Computed values

gas-phase reaction [Sn(OtBu)2]2 → 2 Sn(OtBu)2; a collision-limit estimate on ωB97M(2)//PBE0-D3(BJ) (remark: not checked against measurements); upper limit of log10 k∞ (k∞ in s⁻¹) at 200 °C: 2.3; upper limit of log10 k∞ (k∞ in s⁻¹) at 300 °C: 5.5; upper limit of log10 k∞ (k∞ in s⁻¹) at 400 °C: 7.8
m-phase ZrO2 (space group P21/c) with 12.5% Ce on the cation sublattice in a clustered, adjacent-site configuration, Zr28Ce4O64 supercell, zero stress; HSE06 on r²SCAN+rVV10 geometries (remark: not checked against measurements); calculated band gap (counting any defect levels): 3.97 eV
amorphous In-Ga-Zn-O (In:Ga:Zn = 2:1:2), O atom (bonded to 3 In and 1 Zn; to 3 In without the defect; 2.36 Å from the defect) at an O vacancy (charge +2; the missing O was bonded to 2 In, 1 Ga and 1 Zn; nearest metals Zn at 1.9 Å, Ga at 2.0 Å, In at 2.4 Å, In at 2.6 Å and Ga at 3.3 Å); r2SCAN (remark: not checked against measurements; a learned potential made the glass; without the cell's charged background, about 0.2 eV higher per unit of positive charge; with the core hole its sign may differ); initial-state O 1s core-level binding energy shift relative to the O average in the defect-free film: 0.35 eV; initial-state oxygen 1s core-electron binding energy minus that of the same atom without the defect: 0.71 eV
As in place of one Ru atom in the top plane of the Ru(10-10) surface; rev-vdW-DF2; perpendicular height of arsenic measured from the outermost atoms of the clean surface: 0.04 Å; shift of As from its lattice site: 0.04 Å; shortest d(As–Ru): 2.63 Å; q_Bader(As): -0.15 e; largest shift in a host atom's position: 0.10 Å
Rh/Rh(111), single adatom at a B-type step with alternating Rh and Ti edge atoms; transition-state theory on RPBE with PBEsol's prefactor (remark: the same calculation in r2SCAN+rVV10 missed its lab check on barriers; the adatom is metastable, as it's lower once it enters or rearranges the surface; the added element's arrangement is assumed; the prefactor is assumed, and may be tenfold off; only a scale, as the barrier is under 3 kT); frequency per pathway of exchange descent at the step edge at 25 °C: 1.4e+11 s⁻¹; frequency per pathway of exchange descent at the step edge at 100 °C: 2.4e+11 s⁻¹; frequency per pathway of exchange descent at the step edge at 250 °C: 4.6e+11 s⁻¹; frequency per pathway of exchange descent at the step edge at 400 °C: 6.5e+11 s⁻¹
otherwise H-covered Si(001)-2×1, reaction Br* + H* → HBr(g) (recombinative desorption) at the two atoms of one dimer (Si-Br and Si-H), 2.36 nm² cell; HSE06-D3(BJ)//r²SCAN+rVV10 with a CCSD(T) cluster correction (remark: not checked against measurements); overall reaction energy, products separated: 3.10 eV; ΔE(ads. products), pre-desorption reaction energy: 2.93 eV; energy needed to release the adsorbed product into the gas phase: 0.18 eV
N(CH3)2 adsorbate on the Si termination of hexagonal MoSi2(10-11); rev-vdW-DF2 (remark: this method missed its lab check); formation energy referenced to gas-phase CH4, NH3 and H2: 0.80 eV
a-InGaZnO4 (cooling rate 3 K/ps), Zn atom (neighbours O at 1.96, 2.02 and 2.03 Å; H at 1.61 Å; nearest metal Zn at 2.65 Å; 1.61 Å from the defect) at an O vacancy holding one H (charge -1; as H on metal; the missing O was bonded to 2 In, 1 Ga and 1 Zn; nearest metals In at 1.3 Å, In at 2.1 Å, Ga at 2.3 Å, Zn at 2.7 Å and Ga at 3.4 Å); r2SCAN (remark: such values missed their lab check; a learned potential made the glass; metals trap two of the electrons, and in HSE06 such forms are almost never as stable as charge +1); ⁶⁷Zn quadrupole coupling C_Q (eQV_zz/h): -14.4 MHz; EFG asymmetry parameter η: 0.26
fragmentation of SnBr into tin and bromine atoms in the vapor phase; CCSD(T)//ωB97X-D3(BJ) (remark: not checked against measurements; an atom's spin-orbit lowering may be too small); ΔE_diss(0 K): 3.28 eV
organosilica glass (SiCOH) with Si:CH3 = 3:1 (model composition Si30C10O55H30), one Kr atom, guest in the most stable position of one cell, its centre 2.62 Å from the nearest atom of the empty glass, nearest guest–host pair Kr–H at 2.92 Å; PBE0-D3(BJ) on r²SCAN+rVV10 geometries (remark: not checked against measurements; the glass is a bond-switching model); incorporation energy relative to the isolated gas species (negative if bound): -0.23 eV
o-hafnium oxide [Pca21, no. 29], hydrogen–hydrogen defect pair (H_i–H_i), most favourable atomic arrangement for each defect charge; HSE06 (remark: not checked against measurements); relaxation volume ΔV_rel of the 0 charge state: 5.3 Å³; slope of the defect formation energy versus biaxial strain in the (001) plane (tensile positive) for charge state 0: -123 meV/%; strain derivative of the defect formation energy under uniaxial tension along [100], charge state 0: -34 meV/%
clean copper (111) surface, reaction Hf(NMe2)4 → C8H23HfN4* + H* (by C-H scission; Hf(NMe2)4 = tetrakis(dimethylamido)hafnium) at a full inhibitor layer of 1,2,4-triazole (bound by triazole → C2H2N3* + ½ H2; 5.4 per nm²), 1.48 nm² supercell, gas pressure 10 Pa; transition-state theory on optB88-vdW//r²SCAN+rVV10 (remark: not checked against measurements; assumes that the H is carried off; the inhibitors move aside, over an unknown barrier; with estimated vibrations); log10 of the net rate per site in s⁻¹ at 150 °C, ignoring competing reactions: -3.4; log10 of the net rate per site in s⁻¹ at 250 °C, ignoring competing reactions: -0.3; log10 of the net rate per site in s⁻¹ at 350 °C, ignoring competing reactions: 0.5
uncovered (111) face of CoSi2 with a terminal silicon–cobalt–silicon trilayer, Cl atom (bonded to Ta, and to Si of the surface; one of 2 alike) of intact adsorbed TaCl5, at a coverage of 0.91/nm²; RPBE ΔSCF on r²SCAN+rVV10 geometries (remark: not checked against measurements; at best metastable, as a reacted form is lower); Cl 2p3/2 XPS chemical shift from Cl in the 2.32 Å Cl–Ta bond of gas-phase TaCl5 (work function of the adsorbate-free surface added): -1.44 eV
bare TiN(100), reaction [C2F3O2]* + MoCl5 → Cl* + [C2F3O2]MoCl4* at a full inhibitor layer of CF3COOH (bound by CF3COOH → C2O2F3* + ½ H2; 5.6 per nm²), 1.78 nm² cell, gas at 10 Pa; transition-state theory on r²SCAN+rVV10 (remark: not checked against measurements; from a constrained structure, not a true saddle; the final products' energy is unknown; with estimated vibrations); log10 of the net rate per site in s⁻¹ at 250 °C, ignoring competing reactions: -35.0; log10 of the net rate per site in s⁻¹ at 400 °C, ignoring competing reactions: -27.7; log10 of the net rate per site in s⁻¹ at 550 °C, ignoring competing reactions: -23.0
monolayer of WSe2 atop a polar Ga2Se3 monolayer isostructural with α-In2Se3, commensurate 2×2/√3×√3 heterobilayer, twist angle 30°, strain applied to the polar layer, whose dipole points away from WSe2 on its 6-fold coordinated face; r²SCAN+rVV10 (remark: not checked against measurements); valence band maximum relative to the vacuum above (at K in the supercell's folded zone): -5.352 eV; layer-resolved VBM weight (layer 1, numbered bottom to top): 0.00 %; layer-resolved VBM weight (layer 2, numbered bottom to top): 100 %; CBM at Γ of the folded supercell Brillouin zone, referenced to the top vacuum level: -4.914 eV; proportion of the conduction-band-edge state localised in layer 1 from the bottom: 93 %; proportion of the conduction-band-edge state localised in layer 2 from the bottom: 7 %
substrate-free Hf0.5Zr0.5O2 film with a thickness of 8 cation layers, cut parallel to the (101) plane of the polar Pca21 crystal, polar axis c, Hf and Zr in alternate planes, at -3% biaxial strain, bare, faces named by its polarization as cut; LDA on r²SCAN+rVV10 geometries (remark: not checked against measurements; the film left that phase as it relaxed, and what it became depends on the search); surface excess energy per unit area, averaged over both sides and referenced to the equally strained crystal: 2.133 J/m²; formation energy from unstrained monoclinic (P21/c) bulk: 654.3 meV per cation; vacuum level on the side the polarization points toward minus that on the opposite side: -0.17 eV